Simulation summary

r2SCAN+SOC + Boltzmann transport with a constant relaxation time predicts that intermetallic Hf2Ag [#139] (structure optimized with r2SCAN) (remark: the same calculation in r2SCAN missed its lab check on Hall coefficients for a constant mean free path) has an ordinary Hall effect (OHE) coefficient in a weak a-axis magnetic field at 295 K (negative for electrons) of 6.71 ×10⁻¹⁰ m³/C, a 295 K low-field ordinary Hall coefficient (B along c, electrons negative, holes positive) of 2.33 ×10⁻¹⁰ m³/C and a directionally averaged low-field Hall coefficient R0 at T = 295 K of 5.25 ×10⁻¹⁰ m³/C.

rev-vdW-DF2 predicts that the reaction Al(EtCp)Cl* → AlCl* + (EtCp)* on Al/Ni-terminated NiAl(110) (remark: this method missed its lab check; the saddle has no imaginary mode on a rigid slab) has an activation energy from the adsorbed reactant of 0.49 eV.

PBE0-D3(BJ)//ωB97X-D3(BJ) predicts that dissociative ionization of gaseous PHCl into PCl + H⁺ + 2 e⁻ by electron impact (remark: not checked against measurements) has a thermochemical onset at 0 K of 16.60 eV.

transition-state theory on HSE06-D3(BJ)//r2SCAN+rVV10 gives the reaction O-H* + MoCl5 → O-MoCl4* + HCl at a full inhibitor layer of ethanethiol (bound by EtSH + OH* → C2H5S* + H2O; 4.5 per nm²) on a-Al2O3 with a surface OH coverage of 7.2 per nm² (10 Pa gas pressure, 1.11 nm² cell) (remark: not checked against measurements; an unconfirmed saddle; one patch of a glass that a learned potential made; the slab has a lower form; with estimated vibrations) a log10 of the rate constant from the adsorbed state in s⁻¹ at 400 °C of -3.0.

optB86b-vdW predicts that a parallel bilayer of ZrSe2 sliding from AbC AbC to AbC BcA stacking (sites labeled bottom to top, uppercase for anions and lowercase for cations) (remark: not checked against measurements) has a cell parameter a (kept at the isolated-layer value) of 3.763 angstrom.

r2SCAN+rVV10 gives a polar o-phase (Pca21) ZrO2 (001) film with 2 layers of metal ions and vacuum on both sides (27 Å² surface cell with 1 F⁻ attached to the positive face and F on 1 of the negative face's O sites, polar along [001], faces identified by polarization as cut) (remark: not checked against measurements; the film left that phase as it relaxed, and what it became depends on the search) a slab excess energy over the bulk crystal and isolated HF and H2O at 0 K, divided by the combined area of both faces of 0.987 J m⁻², an E − E_ref (ref.: bulk monoclinic P21/c with isolated HF and H2O at 0 K) of 857.4 meV per cation and a vacuum level offset ΔE_vac (positive polar face minus negative polar face) of 0.86 eV.

HSE predicts that interstitial O in a non-crystalline In-Ga-Zn mixed oxide (In:Ga:Zn = 10:1:1 by moles of metal) (site whose relaxed geometry at charge 0 is a peroxide anion, cation neighbors In at 2.09 and 2.24 Å for one O, Zn at 2.06 Å and In at 2.14 Å for its partner) (remark: a learned potential made the glass; not checked against measurements, and a related check on crystals missed; a single hole may be bound too weakly; one site in one model; a lower form of another sort isn't counted) has a trap depth Ec − Et (−1/0) of 0.25 eV, a trap depth Ec − Et (−2/−1) of 1.26 eV, a trap level Et − Ev (−1/0) of 1.91 eV and a trap level Et − Ev (−2/−1) of 0.90 eV.

RPBE gives the Hf atom adsorbed on the Al-terminated (101) surface of D0_22 Al3Hf (unreconstructed surface, lowest-energy termination) (remark: the same calculation in r2SCAN missed its lab check on pure metals' adatoms; its lowest form is Hf on Al's site plus Al adatom; a lower path may exist) a diffusion barrier Em perpendicular to [010] of 1.30 eV, an Arrhenius activation energy for diffusion (formation + migration) at right angles to [010], stoichiometric material at 300 °C of 2.64 eV and a saddle-point energy for hopping across [010], referenced to the unreconstructed defect of 0.81 eV.

rev-vdW-DF2 gives the band of the torsion of OH bonded to Hf (3 modes per cell) on hydroxylated monoclinic HfO2(-111), with 2.3 terminal OH, 2.3 bridging OH and 2.3 H2O per nm² (1.3 nm² cell) (remark: not checked against measurements) an IR intensity per cell with the field normal to the surface of 0.3 km/mol.

RPA+rSE@PBEsol//r2SCAN+rVV10 predicts that InMe3 adsorbed on Si(100)-(2×1), with one H on each dimer atom (adsorbed as the whole molecule, 0.85 per square nanometre) (remark: not checked against measurements; at best metastable, as a reacted form is lower in r2SCAN+rVV10) has an adsorption energy, negative when adsorption is favourable of -0.51 eV.

GGA-PBEsol predicts that intermetallic YPd [#63] (at the r2SCAN equilibrium geometry, lattice constants ordered a < c < b) has a product of bulk resistivity and electron mean free path for current along a, with constant mean free path of 12.4 ×10⁻¹⁶ Ω m², a ρ₀λ product along b (constant mean free path approximation) of 22.3 ×10⁻¹⁶ Ω m², a c-axis ρ₀λ figure of merit in the constant-mean-free-path approximation of 8.71 ×10⁻¹⁶ Ω m² and a resistivity-mean free path product ρλ in the constant-λ approximation (from the orientationally averaged conductivity) of 12.5 ×10⁻¹⁶ Ω m².

r2SCAN+rVV10//rev-vdW-DF2 predicts that the reaction MoO(NH3)Cl4* → MoO(NH2)Cl4* + H* on Mo/N-terminated β-Mo2N(001) (remark: this method puts whole depositions too far uphill; may include the slab's own magnetism) has a surface reaction energy ΔE, each adsorbate in its own cell of -0.23 eV.